{"formula": "a free-standing (101) film of 8 cation layers cut from polar orthorhombic (Pca21) ZrO2", "case": "polar axis c, with 2 × (O replaced by 2 F) on each face per 37 Å² cell", "xc": "r2SCAN+rVV10", "remark": "not checked against measurements; it may have no barrier to the lower form; only metastable", "effective coordination number (ECN) in cation layer 7, counting from the positively polarised face": 6.8, "effective coordination number (ECN) in cation layer 8, counting from the positively polarised face": 5.3}
{"formula": "Pca2_1 Hf0.5Zr0.5O2 (101) slab in vacuum (8 cation layers)", "case": "polar axis c, Hf and Zr in alternate planes, at +3% biaxial strain, with 1 × (OH⁻ added on the positive face and H⁺ added on the negative face) per 39 Å² cell", "xc": "r2SCAN+rVV10", "remark": "not checked against measurements", "effective coordination number (ECN) in cation layer 7, counting from the positively polarised face": 6.4, "effective coordination number (ECN) in cation layer 8, counting from the positively polarised face": 4.7}